DFT results

When GeSi2N4 in R-3 is calculated with HSE06, the calculated least direct gap is 5.43 eV and the calculated band gap with spin-orbit coupling is 5.30 eV.

When AlCr₆Si₂B₆ in Cmmm is calculated with PBEsol, the density is 5.75 g/cm³, the energy above competing phases is 18 meV/atom and the states at Fermi level is 0.31 per eV per atom.

We ran r2SCAN on Ti₂O in P4₂/mnm and found that its volume is 12 Å³ per atom.

We ran r2SCAN on the (112̄8) facet of Hf₂B₂C in P6₃/mmc and found that its surface energy is 3.1 J/m².

When BaO₂ in Pnnm is calculated with r2SCAN, the density is 5.19 g/cm³, the energy above competing phases is 68 meV/atom and the cohesive energy is 4.59 eV/atom. In the lab, BaO2 (tetragonal, I4/mmm) shows a density of 5.43 g/cm³.

When Hf2Mn3Co in P4332 is calculated with r2SCAN, the energy of formation is -0.2 eV per atom.

We ran r2SCAN on Ga2SiO5 in P-1 (remark: the crystal is unstable) and found that its energy given off in reacting with ice is 0.41 eV per molecule.

When HfSc₄N₅ in I4/m is calculated with r2SCAN, the resistivity at 300 K is 11 μΩ cm.

When LaTh3Te4 in P4/mmm is calculated with r²SCAN+rVV10, the density is 9.70 g/cm³, the energy above competing phases is 34 meV/atom, the cohesive energy is 5.55 eV/atom and the states at Fermi level is 0.51 per eV per atom.

We ran r²SCAN+rVV10 on the (103) facet of In₂BeGeN₄ in I4̄ (remark: may be polar) and found that its surface energy is 2.3 J/m².

We ran r2SCAN on the (001) surface of CaIrSi in P4/nmm and found that its work function is 2.5 eV.

When MoRbBr₄ in P2₁/c (temperature: 300) is calculated with r2SCAN, the share of the heat-carrying phonons' scattering that is by four-phonon collisions at 300 K by the Boltzmann equation in r2SCAN is 21.9 % and the free path beyond which half of the heat is carried at 300 K by the Boltzmann equation in r2SCAN is 3.2 nm.

When rock-salt LaN in Fm3̄m is calculated with HSE06, the calculated least direct gap is 0.74 eV.

We ran HSE06 on Zr₇Ba₂O₁₆ in R3̄ and found that its calculated least direct gap is 5.67 eV.

When Mo₂HfO₈ in R3̄m is calculated with r²SCAN+rVV10, the calculated least direct gap is 3.88 eV.

We ran r²SCAN's bands fitted to HSE06's (with spin-orbit coupling) on Al₂GaInSb₄ in I4̄ (temperature: 900, bands: hse06, carriers: electrons, doping: 19) and found that its band gap of the bands used, in HSE06 with spin-orbit coupling is 1.10 eV.

When Mn₂NTe in P4/nmm (double counting: following, bands: r2scan, kelvin: 600, wavelength: 5000) is calculated with r²SCAN+DMFT at 600 K with no U on the anions, paramagnetic, from the conductivity under 0.5 eV, the plasma energy of the conductivity under 0.5 eV by DMFT is 2.16 eV.

We ran r2SCAN on Ta₂Ti₂MgN₆ in C2 and found that its net moment is 0.0 μB per atom.

When Sr₃BaCs₄As₄O₁₂ in R3 is calculated with r2SCAN, the net moment is 0.0 μB per atom.

We ran r²SCAN+rVV10 on ordered Cd₀.₅Zn₀.₅Se in I4̄2d (temperature: 300) and found that its lattice thermal conductivity in its best direction at 300 K by the Boltzmann equation in r2SCAN is 5.77 W/(m K), its mean lattice thermal conductivity with one isotope of each element at 300 K by the Boltzmann equation in r2SCAN is 5.67 W/(m K), its share of the heat-carrying phonons' scattering that is by four-phonon collisions at 300 K by the Boltzmann equation in r2SCAN is 18.4 %, its free path beyond which half of the heat is carried at 300 K by the Boltzmann equation in r2SCAN is 142.5 nm, its lattice thermal conductivity along a at 300 K by the Boltzmann equation in r2SCAN is 5.77 W/(m K) and its lattice thermal conductivity along b at 300 K by the Boltzmann equation in r2SCAN is 5.77 W/(m K).

When Fe5TiO8 in R-3m is calculated with r2SCAN, the largest atomic moment is 3.55 μB, the magnetisation is 0.19 T, the size of the spin polarisation at Fermi level is 15 % and the lead of parallel spins over the best other order is -118 meV per magnetic atom.

We ran r²SCAN+rVV10 on the (110) surface of TiNiSb in F-43m and found that its work function is 4.4 eV.

We ran r²SCAN+rVV10 on AuAgSiSe₃ in Cc and found that its bulk modulus is 30 GPa.

When Ni₂SrBa₆O₉ in I4mm is calculated with r²SCAN+U, the lowest optical vibration is 31 cm⁻¹.